Simulation summary

Formula, Space group, Functional, Remark, Formation energy [eV per atom]
MgSc3Ru6Ni2, "R3m, No. 160", DFT (PBEsol), -, -0.29
BaBiSeS, "R3m, No. 160", DFT (PBEsol), -, -1.05
InAl4N4As, I-4, DFT (PBEsol), -, -0.85
Zr3S3Se2Te, "P3m1, No. 156", r²SCAN+D3(BJ), -, -1.62
SrGeH6, "R-3m, No. 166", HSE06 hybrid DFT, -, -0.04
RbAsH4, "C2, No. 5", PET-OMat-S (machine-learned potential), doubtful: it relaxed to a cell whose proportions differ from the given one's by over 8%, 0.02
Pd4AgAu2, "C2/c, No. 15", DFT (PBEsol), -, -0.06
Mg3RuPd2InGe2, Amm2, r2SCAN meta-GGA, -, -0.43
KGdRu2O6, P4/mmm, LAK, doubtful: it includes the strain energy of another functional's geometry, -1.94
Mn6Ga2C, "Fm-3m, No. 225", optPBE-vdW, -, -0.11
TaW2Ti4Mo2, "C2/m, No. 12", MACE-MPA-0 (machine-learned potential), -, -0.06
V5Ir, Cmmm, PET-OMAD-S (machine-learned potential), -, -0.31